Within rVV10, SrAgBi in I4₁md, #109 (at 4 GPa) is found to have a density of electronic states g(E) within roughly 0.2 eV on either side of the Fermi level of 0.365 states/eV per atom.

Within r²SCAN, Mg2TaCu in I4/mmm is found to have a density of electronic states g(E) within roughly 0.2 eV on either side of the Fermi level of 0.537 states/eV per atom.

Within rVV10, InAs in P4/nmm, #129 (remark: doubtful) is found to have a density of electronic states g(E) within roughly 0.2 eV on either side of the Fermi level of 0.249 states/eV per atom and a Fermi-surface average of vF of 4.462 10⁵ m/s.

Within DFT-LDA, PtNi₅ in P6̄m2, #187 (+1.5% biaxial strain in the (0001) plane, other dimensions held) is found to have a density of electronic states g(E) within roughly 0.2 eV on either side of the Fermi level of 2.019 states/eV per atom, a DOS spin polarization near EF of -80.30 %, a largest on-site spin moment of 0.667 μ_B, an E(ε) − E(0) of 8.298 meV per atom and an avg. in-plane stress (+ = tension) of 7.923 GPa.

BaMg4GeSi2 in P4/mmm was studied in SG4, where its density of electronic states g(E) within roughly 0.2 eV on either side of the Fermi level equals 0.201 states/eV per atom.

Y₂TeS in P6₃/mmc, #194 was studied in HSE, where its density of electronic states g(E) within roughly 0.2 eV on either side of the Fermi level equals 0.207 states/eV per atom, its arithmetic mean of the Voigt and Reuss shear moduli equals 47.03 GPa, its isotropic Young's modulus in the Voigt–Reuss–Hill (VRH) scheme equals 118.2 GPa, its elastic constant C11 equals 123.2 GPa, its elastic constant C12 equals 48.71 GPa and its elastic constant C13 equals 62.02 GPa.

Within GGA-PBEsol, HfCuSi₂ in P4/nmm, #129 (+2.4% biaxial strain in the (001) plane, other dimensions held) is found to have a density of electronic states g(E) within roughly 0.2 eV on either side of the Fermi level of 0.423 states/eV per atom, an E(ε) − E(0) of 17.83 meV per atom and an avg. in-plane stress (+ = tension) of 7.543 GPa.

TaTiNb4Si4 in P4/m was studied in r²SCAN, where its density of electronic states g(E) within roughly 0.2 eV on either side of the Fermi level equals 0.502 states/eV per atom.